DFT results

FeRhCu (space group P4/nmm) | MACE-MPA-0 (machine-learned potential) | elastic stiffness c44 91.41 GPa | Hill-averaged Poisson ratio 0.316 | speed of sound (longitudinal, polycrystalline) 4.962 km/s | aggregate shear-wave velocity VS 2.574 km/s | Debye temperature from elastic constants 364.9 K